DFT results

Sc₆Rh₈Pb₃ (P3m1) was studied in DFT (r2SCAN), where its V/N equals 17.7 Å³/atom.

The (0001) surface of TaIr3Pd2 (P-3m1) was studied in DFT (r2SCAN), where its E_vac − E_F equals 4.87 eV.

Within RPBE, the (100) surface of TaCuGa2 (P4/mmm) is found to have an adsorption energy of OH calculated with the RPBE functional of -1.06 eV.

Within r2SCAN+rVV10, Mo₃Sb₅Te₂ (I4/mmm) is found to have a calculated E_g of 0.88 eV.

Within DFT-LDA, Zr₃Ir₄Si₄ (Immm) is found to have a magnetic moment per atom of 0.00 Bohr magnetons per atom.

Within r2SCAN, from the Fermi surface, MoNi₁₂Zn₃ (P4/mmm) is found to have a mean plasma energy ħω_p of 2.57 eV.

A (10-14)-oriented surface of ScTaC₂ (R-3m) (sites: 1) was studied in RPA, on RPBE's structures, where its H adsorption energy (RPA) equals -0.62 eV.

Fe₃Co₅ (Cmmm) was studied in DFT (r2SCAN), where its maximum on-site magnetic moment equals 3.05 μ_B, its magnetization equals 2.35 T, its magnitude of the spin polarisation of the Fermi-level density of states equals 58 % and its energetic preference for ferromagnetism over the lowest-lying alternative ordering equals 139 meV per magnetic atom.

Within r2SCAN+U ΔSCF, scaled to measurement, La₆Sc₄GaAl₄BO₂₄ (I-4c2) is found to have an estimated position of the lowest-energy 4f–5d absorption of trivalent cerium of 2.00 eV.

Nb₃GaAl₈ (Immm) was studied in DFT (PBEsol), where its ρλ product equals 70.1 10⁻¹⁶ Ω m², its ρ_0λ along the optimal transport axis equals 65.1 10⁻¹⁶ Ω m², its highest ρλ among the transport axes equals 74.2 10⁻¹⁶ Ω m² and its net transport spin polarization along the majority-spin direction equals 0.00 %.

Within r2SCAN+rVV10, a (01-12)-oriented surface of BiInF₆ (R-3) (atoms: as cut) is found to have a semilocal ionization energy of 10.27 eV and an electron affinity (semilocal DFT) of 5.49 eV.

Within DFT (r2SCAN), FePd₅Pt₄Cu₂ (P4/mmm) is found to have a crystal density of 14.41 g/cm³, an energy relative to the most stable decomposition products of 14 meV atom⁻¹, a cohesive energy per atom of 4.79 eV/atom and a density of states at the Fermi level of 0.93 per eV per atom.

Within r2SCAN+rVV10, Ge₃₁TcTe₃₂ (R3m) is found to have a maximum on-site magnetic moment of 3.32 μ_B, a magnetization of 0.00 T and an energetic preference for ferromagnetism over the lowest-lying alternative ordering of -77 meV per magnetic atom.

Within DFT (r2SCAN), BiSc₃(BO₃)₄ (C2/c) is found to have a self-trapped electron level depth of 2.66 eV, an electron self-trapping energy of 1.18 eV and an electron self-trapping energy at a metal or metalloid site of 1.18 eV.

Within DFT (r2SCAN), tau-boride Sc₂Ni₂₁B₆ is found to have a bulk modulus B_0 of 231 GPa.

Within DFT (r2SCAN), the (110) surface of Sr2Ca3Si2N6 (C2/c) is found to have a specific surface energy of 1.12 J m-2.

Within DD-r2SCANH with spin-orbit coupling, GeSi₅C₆ (P3m1) is found to have a calculated E_g of 2.93 eV.

Within hybrid DFT (HSE06), scandium oxyiodide (P6₃/m) is found to have a calculated minimum direct band gap of 3.70 eV and a crystal density of 3.63 g/cm³.

Within DFT (r2SCAN), Mn₂FeRh₃ (P-3m1) is found to have a shear modulus G of 91 GPa and a Young's modulus E of 237 GPa.

Within r2SCAN+rVV10, Bi2In2Se5 (P-3m1) is found to have a magnetic moment per atom of 0.00 Bohr magnetons per atom.

Ba₆Mg₂MnZrMo₂O₁₈ (I4/mmm) was studied in r2SCAN+U, where its V/N equals 13.3 Å³/atom.

Within a fit to the RPA's screening (on r2SCAN's bands), SrCaHf₂O₆ (Pmc2₁) is found to have a range-separation parameter of 1.44 Å⁻¹.

Ti₁₉N₂₀ (Pmmm) was studied in DFT (r2SCAN), where its shear modulus G equals 185 GPa and its Young's modulus E equals 455 GPa.

Within DFT (r2SCAN), the (016) surface of IrPt3Pb4 (P21/m) is found to have a specific surface energy of 0.88 J m-2.

Within r2SCAN+rVV10, calcium selenogallate (C2/m) is found to have a ΔH_f of -1.08 eV/atom.

BaVO₃ (P1) was studied in r2SCAN+U, where its magnetic moment per atom equals 0.00 Bohr magnetons per atom.

Within DD-RSH-CAM, as a correction to r2SCAN, a (100)-oriented surface of Sn₂GeF₆ (P-1) is found to have a DD-RSH-CAM electron affinity of 1.52 eV and a DD-RSH-CAM ionization energy (IE) of the lowest-energy facet of 7.26 eV.

Within DFT (r2SCAN), a H interstitial defect in NaTl₉Te₆ (I4/m) is found to have a H-induced change in net cell magnetic moment (one atom added) of 0.00 μ_B.

BaNb2O6 (P-31m) was studied in DFT (r2SCAN), where its bulk modulus B_0 equals 93 GPa.

A (100)-oriented surface of RbTl₂BiSe₃ (P2₁3) was studied in r2SCAN+rVV10, where its specific surface energy equals 0.30 J m-2.

Within r2SCAN+rVV10, Cs₄Hg₂Br₃ (P4/mmm) is found to have a bulk modulus B_0 of 17 GPa.

Within r2SCAN+rVV10, DyAl2Si2 (P-3m1) (face: (0 0 1)) is found to have a weighted surface energy of the Wulff shape of 1.09 J m-2, a percentage of total facet area from the dominant form in the equilibrium morphology of 31 %, a flatness of the Wulff construction of 1.14, a Wulff shape elongation of 1, a sphericity of the equilibrium crystal shape of 0.93 and a 5 nm particle formation energy of -0.249 eV/atom.